Relaxed structures from a DFT study of SiCH3 adsorbed on Si-terminated Mo5Si3(110)

They can include metastable forms and reference structures, such as a clean host or a free molecule. Learned potentials proposed many of the starting structures, and made any amorphous part.

A slab (CH3Mo30Si25), relaxed in rev-vdW-DF2 with the first 21 atoms held:
59
Lattice="10.0396 0 0 -0.743 10.012 0 0 0 22.5" pbc="T T F"
Si 9.141 0.834 6
Si 7.344 2.503 6
Si 5.547 4.172 6
Si 3.75 5.84 6
Si 1.953 7.509 6
Si 0.156 9.178 6
Mo 6.842 0.161 7.01
Mo 1.4 1.508 7.01
Mo 3.248 3.498 7.01
Mo 7.846 4.845 7.01
Mo -0.346 6.835 7.01
Mo 4.251 8.183 7.01
Si 4.121 0.834 7.129
Si 0.527 4.172 7.129
Si 6.973 7.509 7.129
Mo 8.93 2.409 8.058
Mo 5.758 2.597 8.058
Mo 5.335 5.746 8.058
Mo 2.164 5.935 8.058
Mo 1.741 9.083 8.058
Mo 8.61 9.272 8.058
Si 0.769 0.843 9.379
Si 7.469 0.811 9.399
Mo 3.23 1.661 9.421
Mo 1.404 3.357 9.424
Si 3.865 4.177 9.379
Si 7.221 4.176 9.373
Mo -0.359 4.995 9.429
Mo 7.851 6.694 9.428
Si 0.275 7.508 9.373
Si 3.649 7.51 9.399
Mo 6.084 8.334 9.435
Mo 4.999 0.02 9.491
Mo 8.924 2.421 10.715
Mo 5.739 2.576 10.711
Mo 5.332 5.756 10.737
Mo 2.152 5.94 10.715
Mo 1.761 9.103 10.71
Mo 8.599 9.274 10.738
Mo 1.383 1.517 11.737
Mo 3.238 3.515 11.737
Mo 7.843 4.865 11.729
Mo -0.366 6.836 11.729
Si 0.524 4.175 11.829
Si 6.966 7.515 11.792
Mo 6.877 0.235 11.872
Si 4.051 0.899 11.856
Mo 4.179 8.142 11.872
Si 5.541 4.157 12.739
Si 0.17 9.185 12.739
Si 9.177 0.852 12.796
Si 7.347 2.562 12.76
Si 3.734 5.804 12.796
Si 1.894 7.501 12.76
Si 4.604 9.708 13.686
C 4.789 0.224 15.402
H 4.948 1.304 15.539
H 2.981 10.002 15.549
H 4.633 9.694 16.159

A slab (CH3Mo30Si25), relaxed in rev-vdW-DF2 with the first 21 atoms held:
59
Lattice="10.0396 0 0 -0.743 10.012 0 0 0 22.5" pbc="T T F"
Si 9.141 0.834 6
Si 7.344 2.503 6
Si 5.547 4.172 6
Si 3.75 5.84 6
Si 1.953 7.509 6
Si 0.156 9.178 6
Mo 6.842 0.161 7.01
Mo 1.4 1.508 7.01
Mo 3.248 3.498 7.01
Mo 7.846 4.845 7.01
Mo -0.346 6.835 7.01
Mo 4.251 8.183 7.01
Si 4.121 0.834 7.129
Si 0.527 4.172 7.129
Si 6.973 7.509 7.129
Mo 8.93 2.409 8.058
Mo 5.758 2.597 8.058
Mo 5.335 5.746 8.058
Mo 2.164 5.935 8.058
Mo 1.741 9.083 8.058
Mo 8.61 9.272 8.058
Mo 5.01 0.009 9.435
Si 0.779 0.836 9.373
Si 7.445 0.834 9.399
Mo 3.244 1.649 9.428
Mo 1.413 3.349 9.429
Si 3.873 4.167 9.373
Si 7.229 4.166 9.379
Mo -0.35 4.987 9.424
Mo 7.864 6.681 9.421
Si 0.286 7.501 9.379
Si 3.625 7.532 9.399
Mo 6.096 8.323 9.492
Mo 8.942 2.403 10.714
Mo 5.761 2.587 10.738
Mo 5.355 5.767 10.71
Mo 2.17 5.923 10.715
Mo 1.752 9.082 10.738
Mo 8.59 9.252 10.709
Mo 1.421 1.509 11.728
Mo 3.25 3.478 11.728
Mo 7.856 4.826 11.738
Mo -0.328 6.829 11.738
Si 4.128 0.828 11.792
Si 0.529 4.171 11.829
Mo 6.914 0.2 11.872
Si 7.045 7.442 11.858
Mo 4.217 8.109 11.871
Si 5.552 4.186 12.739
Si 0.141 9.172 12.739
Si 9.2 0.841 12.76
Si 7.359 2.538 12.796
Si 3.747 5.781 12.759
Si 1.918 7.492 12.796
Si 5.749 8.644 13.686
C 6.307 8.12 15.404
H 6.173 7.037 15.533
H 7.364 8.378 15.56
H 5.698 8.643 16.158

A slab (CH3Mo30Si25), relaxed in rev-vdW-DF2 with the first 21 atoms held:
59
Lattice="10.0396 0 0 -0.743 10.012 0 0 0 22.5" pbc="T T F"
Si 9.141 0.834 6
Si 7.344 2.503 6
Si 5.547 4.172 6
Si 3.75 5.84 6
Si 1.953 7.509 6
Si 0.156 9.178 6
Mo 6.842 0.161 7.01
Mo 1.4 1.508 7.01
Mo 3.248 3.498 7.01
Mo 7.846 4.845 7.01
Mo -0.346 6.835 7.01
Mo 4.251 8.183 7.01
Si 4.121 0.834 7.129
Si 0.527 4.172 7.129
Si 6.973 7.509 7.129
Mo 8.93 2.409 8.058
Mo 5.758 2.597 8.058
Mo 5.335 5.746 8.058
Mo 2.164 5.935 8.058
Mo 1.741 9.083 8.058
Mo 8.61 9.272 8.058
Mo 4.999 0.019 9.428
Si 0.798 0.835 9.399
Si 7.464 0.833 9.373
Mo 3.233 1.659 9.435
Si 3.874 4.148 9.399
Si 7.214 4.18 9.379
Mo -0.364 4.999 9.421
Mo 7.85 6.694 9.424
Si 0.271 7.514 9.379
Si 3.627 7.513 9.373
Mo 6.086 8.332 9.429
Mo 1.404 3.357 9.491
Mo 8.949 2.429 10.711
Mo 5.747 2.6 10.738
Mo 5.329 5.758 10.714
Mo 2.146 5.913 10.71
Mo 1.739 9.094 10.738
Mo 8.597 9.277 10.714
Mo 6.822 0.161 11.729
Mo 7.828 4.854 11.737
Mo -0.356 6.852 11.737
Mo 4.25 8.203 11.728
Si 4.115 0.84 11.792
Si 6.97 7.511 11.829
Mo 1.328 1.467 11.871
Mo 3.283 3.573 11.873
Si 0.458 4.237 11.856
Si 7.358 2.51 12.74
Si 1.947 7.494 12.739
Si 9.082 0.826 12.76
Si 5.582 4.19 12.796
Si 3.753 5.899 12.76
Si 0.14 9.141 12.796
Si 1.753 3.032 13.687
C 1.188 3.547 15.405
H 0.124 3.309 15.544
H 1.344 4.625 15.552
H 1.774 2.999 16.159

A slab (CH3Mo30Si25), relaxed in rev-vdW-DF2 with the first 21 atoms held:
59
Lattice="10.0396 0 0 -0.743 10.012 0 0 0 22.5" pbc="T T F"
Si 9.141 0.834 6
Si 7.344 2.503 6
Si 5.547 4.172 6
Si 3.75 5.84 6
Si 1.953 7.509 6
Si 0.156 9.178 6
Mo 6.842 0.161 7.01
Mo 1.4 1.508 7.01
Mo 3.248 3.498 7.01
Mo 7.846 4.845 7.01
Mo -0.346 6.835 7.01
Mo 4.251 8.183 7.01
Si 4.121 0.834 7.129
Si 0.527 4.172 7.129
Si 6.973 7.509 7.129
Mo 8.93 2.409 8.058
Mo 5.758 2.597 8.058
Mo 5.335 5.746 8.058
Mo 2.164 5.935 8.058
Mo 1.741 9.083 8.058
Mo 8.61 9.272 8.058
Mo 5.002 0.015 9.422
Si 0.783 0.847 9.389
Si 7.459 0.852 9.379
Mo 3.239 1.652 9.422
Mo 1.421 3.357 9.436
Si 3.891 4.165 9.38
Si 7.228 4.181 9.382
Mo -0.353 4.983 9.437
Mo 7.846 6.691 9.437
Si 0.262 7.491 9.365
Si 3.638 7.518 9.389
Mo 6.093 8.34 9.437
Mo 8.982 2.408 10.745
Mo 5.78 2.62 10.721
Mo 5.33 5.799 10.745
Mo 2.167 5.913 10.708
Mo 1.718 9.059 10.67
Mo 8.587 9.273 10.708
Mo 6.875 0.158 11.741
Si 4.2 0.921 11.74
Mo 3.242 3.528 11.742
Mo 7.846 4.846 11.745
Mo -0.387 6.793 11.725
Mo 1.457 1.491 11.766
Si 0.545 4.152 11.85
Si 6.952 7.526 11.85
Mo 4.231 8.236 11.767
Si 9.153 0.844 12.794
Si 7.357 2.511 12.77
Si 5.553 4.184 12.77
Si 3.757 5.85 12.795
Si 1.856 7.392 12.798
Si 0.046 9.074 12.797
Si 2.315 9.696 13.391
C 3.476 0.154 15.173
H 4.261 0.924 15.165
H 2.58 0.553 15.669
H 3.094 9.284 15.72
